RPBE run on interstitial H at the coincidence interface of C54 TiSi2(001) with N-terminated wurtzite AlN(000-1), 1 solute per 0.79 nm², 4:9 surface-cell coincidence, twist 0.1°, AlN strain 2.5% and 1.9%, axes set so that a < b < c (remark: the same calculation in r2SCAN missed its lab check; an idealized interface, with no sites tried inside the AlN; on the faces it's nearly two separate defects; the conductor would break within itself first; the fracture surfaces are metastable) finished: solute-induced change in the work of separation per solute atom in the Rice-Wang model, solute on the TiSi₂ side after fracture (negative = embrittling) = -0.89 eV
HSE06//r²SCAN+rVV10 run on H-terminated Ge(100)-(2×1), one H per dimer atom, after substituting Cl for 6.3 H per nm², removal of one surface atom as GeCl4(g), 1.28 nm^2 surface supercell (remark: not checked against measurements; an upper bound) finished: energy cost of removal at the easiest site found, with any ligands abstracted from the surface = 3.91 eV
PBEsol run on wurtzite Zn0.67Mg0.33O with Ga on 4.17% of the cation sites and compensating vacancies on 2.08% of the cation sites, stress-free, one quasi-random Zn29Mg16Ga2O48 cell (remark: not checked against measurements) finished: electromechanical coupling coefficient k_t² = 12.4 %
HISS run on threefold-coordinated Ge (three Ge neighbours) with added F near the interface of nitrogen-incorporated GeO₂ on Ge(001), 0.9 Å from interface 2 on the Ge side (remark: one site in one model; the site was built around H, so may be tight; a lower structure may be missing; the defect moves or rebonds away from this site; not checked against measurements) finished: dissociation energy for release of a free F atom, defect charge q = -1 in both initial and final states = 1.26 eV